First-principles data

- AgIn5Se8 [P-42m], antisite In on the Ag sublattice: r2SCAN+rVV10 with HSE06 band edges (remark: further charges may be stable) (2+/1+) thermodynamic transition level above the valence band edge 1.12 eV, (2+/1+) thermodynamic transition level below the conduction band edge 0.06 eV, (1+/0) thermodynamic transition level above the valence band edge 1.17 eV, (1+/0) thermodynamic transition level below the conduction band edge 0.02 eV
- beta-Ga2O3 [C2/m], C–Ca defect pair (C_O–Ca_Ga): PBE0 (0/2-) thermodynamic transition level above the valence band edge 4.07 eV
- ScAlTeO6 [P-31c], Zr on Sc's site: hybrid DFT (HSE06) (1+/1-) thermodynamic transition level above the valence band edge 4.17 eV, (1+/1-) thermodynamic transition level below the conduction band edge 1.12 eV
- K3Ag3As2 [R-3m], Sr incorporated on the Ag sublattice: r2SCAN+rVV10 with HSE06 band edges (1+/0) thermodynamic transition level above the valence band edge 1.43 eV, (1+/0) thermodynamic transition level below the conduction band edge 0.21 eV
- thortveitite-type Zn2P2O7, Eu incorporated on the Zn sublattice: r2SCAN with HSE06 band edges (1+/0) thermodynamic transition level above the valence band edge 3.36 eV, (1+/0) thermodynamic transition level below the conduction band edge 2.57 eV
- Sr2B5O9(OH)·H2O [P1], Be incorporated on the B sublattice, site 1a at 0.35 0.16 0.42: r2SCAN with HSE06 band edges (remark: further charges may be stable) (0/1-) thermodynamic transition level above the valence band edge 1.41 eV, (0/1-) thermodynamic transition level below the conduction band edge 5.55 eV
- Ag2TeS3 [Cc], H at an interstitial site: DD-RSH-CAM (remark: further charges may be stable) (1+/1-) thermodynamic transition level above the valence band edge 1.64 eV, (1+/1-) thermodynamic transition level below the conduction band edge 0.94 eV
- kappa-Al2O3, O vacancy, site 4a at 0.02 0.17 0.14: DD-RSH-CAM (2+/1+) thermodynamic transition level above the valence band edge 4.56 eV, (2+/1+) thermodynamic transition level below the conduction band edge 4.52 eV, (1+/0) thermodynamic transition level above the valence band edge 4.72 eV, (1+/0) thermodynamic transition level below the conduction band edge 4.36 eV, (0/1-) thermodynamic transition level above the valence band edge 8.06 eV, (0/1-) thermodynamic transition level below the conduction band edge 1.02 eV
- InSiO3 [P-31m], Si vacancy: r2SCAN with HSE06 band edges (remark: further charges may be stable) (1+/0) thermodynamic transition level above the valence band edge 0.44 eV, (1+/0) thermodynamic transition level below the conduction band edge 3.91 eV, (0/1-) thermodynamic transition level above the valence band edge 0.93 eV, (0/1-) thermodynamic transition level below the conduction band edge 3.42 eV, (1-/2-) thermodynamic transition level above the valence band edge 1.73 eV, (1-/2-) thermodynamic transition level below the conduction band edge 2.62 eV
- Sr2CoTaO6 [Fm-3m], W incorporated on the Ta sublattice: r2SCAN with HSE06 band edges (remark: further charges may be stable) (1+/0) thermodynamic transition level above the valence band edge 3.30 eV, (1+/0) thermodynamic transition level below the conduction band edge 0.68 eV
- CdI2-type HfS2, vanadium incorporated on the Hf sublattice: hybrid DFT (HSE06) (0/1-) thermodynamic transition level above the valence band edge 0.48 eV, (0/1-) thermodynamic transition level below the conduction band edge 1.38 eV
- tetragonal YNbO4, Nb vacancy: hybrid DFT (HSE06) (1-/2-) thermodynamic transition level above the valence band edge 2.24 eV, (1-/2-) thermodynamic transition level below the conduction band edge 3.22 eV
- cubic In2O3, P at an interstitial site: r2SCAN with HSE06 band edges (remark: further charges may be stable) (5+/3+) thermodynamic transition level above the valence band edge 1.99 eV, (5+/3+) thermodynamic transition level below the conduction band edge 0.61 eV, (3+/2+) thermodynamic transition level below the conduction band edge 0.23 eV, (2+/1+) thermodynamic transition level above the valence band edge 2.50 eV, (2+/1+) thermodynamic transition level below the conduction band edge 0.10 eV, (1+/0) thermodynamic transition level below the conduction band edge 0.03 eV
- stannite Cu2ZnSiTe4 [I-42m], N incorporated on the Te sublattice: hybrid DFT (HSE06) (0/1-) thermodynamic transition level above the valence band edge 0.04 eV, (0/1-) thermodynamic transition level below the conduction band edge 1.10 eV
- AgAlTeSe [I2_12_12_1], F incorporated on the Te sublattice: r2SCAN+rVV10 with HSE06 band edges (1+/1-) thermodynamic transition level above the valence band edge 1.30 eV, (1+/1-) thermodynamic transition level below the conduction band edge 0.76 eV
- Mg2CdZnS4 [I-42m], Al incorporated on the Zn sublattice: hybrid DFT (HSE06) (1+/0) thermodynamic transition level above the valence band edge 3.40 eV, (1+/0) thermodynamic transition level below the conduction band edge 0.06 eV